We ran PBE on HfTiV$_{2}$O$_{8}$ (No. 3) (-0.8% biaxial strain in the (001) plane) and found that its cell parameter a is 5.387 Å, its lattice constant b is 5.399 Å, its unit-cell edge length c is 5.596 Å, its mass per unit volume is 5.303 g cm⁻³, its average nearest-neighbor distance is 1.924 Å and its shortest V nearest-neighbour distance is 1.894 Å.

We ran PBE on Li3CuB4C4 (P2/m) (+3% uniaxial strain along [001]) and found that its cell parameter a is 4.773 Å, its lattice constant b is 2.764 Å, its unit-cell edge length c is 7.688 Å, its mass per unit volume is 2.967 g cm⁻³, its average nearest-neighbor distance is 1.798 Å and its shortest B nearest-neighbour distance is 1.589 Å.

We ran PBE on WTiO$_{4}$ (No. 14) (-1% uniaxial strain along [100]) and found that its cell parameter a is 5.550 Å, its lattice constant b is 4.833 Å, its unit-cell edge length c is 5.610 Å, its mass per unit volume is 7.361 g cm⁻³, its average nearest-neighbor distance is 1.987 Å and its shortest Ti nearest-neighbour distance is 2.011 Å.

When WVCN (No. 25) (at 4 GPa) is calculated with PBE, the cell parameter a is 2.763 Å, the lattice constant b is 2.843 Å, the unit-cell edge length c is 4.878 Å, the mass per unit volume is 11.30 g cm⁻³ and the average nearest-neighbor distance is 2.129 Å.

When In4AlP5 (R3m) is calculated with PBE, the cell parameter a is 4.145 Å, the unit-cell edge length c is 50.82 Å, the mass per unit volume is 4.223 g cm⁻³, the average nearest-neighbor distance is 2.512 Å, the shortest In nearest-neighbour distance is 2.555 Å and the distance from indium to the furthest atom in its first coordination sphere is 2.590 Å.

When WCrO$_{6}$ (No. 123) (-3% biaxial strain in the (001) plane) is calculated with r²SCAN, the cell parameter a is 5.073 Å, the unit-cell edge length c is 3.769 Å, the mass per unit volume is 5.680 g cm⁻³, the average nearest-neighbor distance is 1.789 Å, the shortest W nearest-neighbour distance is 1.848 Å and the distance from tungsten to the furthest atom in its first coordination sphere is 1.884 Å.

When AlBP$_{2}$ (No. 187) (at 1.5 GPa) is calculated with PBE+D3(BJ), the cell parameter a is 3.264 Å, the unit-cell edge length c is 24.74 Å, the mass per unit volume is 2.902 g cm⁻³, the average nearest-neighbor distance is 2.106 Å, the shortest P nearest-neighbour distance is 1.885 Å and the distance from phosphorus to the furthest atom in its first coordination sphere is 2.411 Å.

We ran PBE+D3(BJ) on WS3 (P4/nmm) (at 1 GPa) and found that its cell parameter a is 6.289 Å, its unit-cell edge length c is 5.518 Å, its mass per unit volume is 4.261 g cm⁻³, its average nearest-neighbor distance is 2.213 Å, its shortest S nearest-neighbour distance is 2.122 Å and its distance from sulfur to the furthest atom in its first coordination sphere is 2.303 Å.

We ran PBE+U on GdOsB$_{2}$ (No. 62) and found that its cell parameter a is 5.956 Å, its lattice constant b is 5.357 Å and its unit-cell edge length c is 6.428 Å.

We ran PBE on W5Mo2 (C2/m) (-0.8% biaxial strain in the (010) plane) and found that its cell parameter a is 9.460 Å, its lattice constant b is 4.526 Å, its unit-cell edge length c is 5.235 Å, its mass per unit volume is 16.55 g cm⁻³, its average nearest-neighbor distance is 2.729 Å and its shortest Mo nearest-neighbour distance is 2.727 Å.

We ran PBEsol on Ta3Mo3N4 (P4mm) and found that its cell parameter a is 3.020 Å, its unit-cell edge length c is 12.52 Å, its mass per unit volume is 12.90 g cm⁻³, its average nearest-neighbor distance is 2.158 Å, its shortest Mo nearest-neighbour distance is 2.117 Å and its distance from molybdenum to the furthest atom in its first coordination sphere is 2.225 Å.

When Al3GaS6 (R3) (+0.75% uniaxial strain along [0001]) is calculated with PBE, the cell parameter a is 6.100 Å, the unit-cell edge length c is 16.67 Å, the mass per unit volume is 3.181 g cm⁻³, the average nearest-neighbor distance is 2.398 Å, the shortest S nearest-neighbour distance is 2.390 Å and the distance from sulfur to the furthest atom in its first coordination sphere is 2.583 Å.

We ran PBEsol on HfZr3O8 (I-42m) and found that its cell parameter a is 5.060 Å, its unit-cell edge length c is 10.33 Å, its mass per unit volume is 7.284 g cm⁻³ and its average nearest-neighbor distance is 2.068 Å.

When Ce$_{3}$ZrO$_{8}$ (No. 12) (-1.5% biaxial strain in the (100) plane) is calculated with PBEsol, the cell parameter a is 12.63 Å, the lattice constant b is 3.716 Å, the unit-cell edge length c is 6.414 Å, the mass per unit volume is 7.156 g cm⁻³, the average nearest-neighbor distance is 2.249 Å and the shortest O nearest-neighbour distance is 2.181 Å.

When CaSnO3 (R3m) (at 16 GPa) is calculated with LDA, the cell parameter a is 5.480 Å, the unit-cell edge length c is 6.814 Å, the mass per unit volume is 5.813 g cm⁻³, the average nearest-neighbor distance is 2.029 Å, the shortest O nearest-neighbour distance is 1.933 Å and the distance from oxygen to the furthest atom in its first coordination sphere is 1.974 Å. Experimentally, CaSnO3 (perovskite type, Pnma) at ambient pressure has a density of 5.572 g/cm³ (X-ray cell volume).

We ran PBEsol on Nb$_{2}$TiVSi$_{4}$ (No. 25) (+2.4% uniaxial strain along [100]) and found that its cell parameter a is 3.348 Å, its lattice constant b is 7.672 Å, its unit-cell edge length c is 4.558 Å, its mass per unit volume is 5.630 g cm⁻³, its average nearest-neighbor distance is 2.545 Å and its shortest V nearest-neighbour distance is 2.503 Å.

When DyCoPt (No. 194) is calculated with PBE, the cell parameter a is 4.128 Å and the unit-cell edge length c is 7.689 Å.

We ran rev-vdW-DF2 on ordered GeS$_{0.25}$Se$_{0.75}$ (No. 6) (-3% biaxial strain in the (001) plane) and found that its cell parameter a is 4.240 Å, its lattice constant b is 3.724 Å, its unit-cell edge length c is 10.97 Å, its mass per unit volume is 5.361 g cm⁻³, its average nearest-neighbor distance is 2.526 Å and its shortest Ge nearest-neighbour distance is 2.446 Å.

We ran PBE+D3(BJ) on Ga$_{2}$S$_{2}$Se (No. 164) and found that its cell parameter a is 3.692 Å, its unit-cell edge length c is 9.601 Å, its mass per unit volume is 4.140 g cm⁻³ and its average nearest-neighbor distance is 2.333 Å.

We ran r²SCAN on Ti2CN (R-3m) (+3% biaxial strain in the (0001) plane) and found that its cell parameter a is 3.117 Å, its unit-cell edge length c is 14.65 Å, its mass per unit volume is 4.918 g cm⁻³, its average nearest-neighbor distance is 2.172 Å, its shortest Ti nearest-neighbour distance is 2.169 Å and its distance from titanium to the furthest atom in its first coordination sphere is 2.180 Å.

We ran PBE on 3C-SiC (-2% biaxial strain in the (111) plane) and found that its cell parameter a is 4.326 Å, its mass per unit volume is 3.291 g cm⁻³, its average nearest-neighbor distance is 1.867 Å, its shortest C nearest-neighbour distance is 1.867 Å, its distance from carbon to the furthest atom in its first coordination sphere is 1.891 Å and its strain perpendicular to the (111) plane is 0.414 %. Experimentally, unstrained SiC (3C, F-43m) has a = 4.36 Å (298 K). Experimentally, unstrained SiC (β, F-43m) has a density of 3.2 g/cm³ (powder).

When La$_{2}$FeAlO$_{6}$ (No. 148) is calculated with PBE (remark: not the ground state), the cell parameter a is 5.537 Å, the unit-cell edge length c is 13.37 Å, the mass per unit volume is 6.410 g cm⁻³, the average nearest-neighbor distance is 2.036 Å, the shortest Al nearest-neighbour distance is 1.924 Å and the distance from aluminum to the furthest atom in its first coordination sphere is 1.924 Å.

When Al$_{2}$Se$_{3}$ (No. 9) is calculated with PBEsol, the cell parameter a is 11.67 Å, the lattice constant b is 6.702 Å, the unit-cell edge length c is 7.326 Å, the mass per unit volume is 3.935 g cm⁻³, the average nearest-neighbor distance is 2.367 Å and the interaxial angle β in the conventional cell is 121.0 °. Measurements on it find a density of 3.91 g/cm³ (monoclinic).

We ran PBE on Au$_{2}$PbSnO$_{4}$ (No. 164) (remark: doubtful) and found that its cell parameter a is 3.614 Å, its unit-cell edge length c is 12.51 Å, its average nearest-neighbor distance is 2.104 Å, its shortest Au nearest-neighbour distance is 1.997 Å and its distance from gold to the furthest atom in its first coordination sphere is 2.060 Å.